DFT results

r2SCAN+rVV10 predicts that Cs2LiCeAt6 [Fm-3m] has an opposite-spin valence band edge below the VBM of 0.86 eV and an onset of opposite-spin states above the bottom of the conduction band of 0.90 eV.

DFT (r2SCAN) predicts that U₄C₂N [#166] has an imaginary part of the interband dielectric function at 3 eV of 15 and an imaginary part of the interband dielectric function at 5 eV of 13.

hybrid DFT (HSE06) gives Am3SbO3 [C2/m] a computed band-gap energy of 0.0 eV.

r2SCAN+U gives SnMnY₂O₆ [#146] an occupation n_5p per Sn atom of 0.9, a band center ε_5p − E_VBM of occupied Sn states of -4.84 eV, an occupation n_2p per O atom of 5.0 and a band center ε_2p − E_VBM of occupied O states of -3.17 eV.

hybrid DFT (HSE06) predicts that NpTl₃Sb₃Se₈ [#166] has a computed band-gap energy of 0.5 eV.

DFT (r2SCAN) gives Cu₂Pd₄La [#139] an E_form of -0.5 eV atom⁻¹.

DFT (r2SCAN) gives Ga₈Co₄La [#139] a mean La Bader volume of 20.2 Å^3, a mean Co Bader volume of 13.2 Å^3 and a mean Ga Bader volume of 15.2 Å^3.

DFT (r2SCAN) gives Y2Ag2NpS6 [C2/m] a volume of 24 Å^3/atom.